SevenNet-l3i5 (machine-learned potential) predicts that RhCu4 in No. 87 (remark: without LO-TO splitting) has an ω_max(Γ) of 224 cm^-1.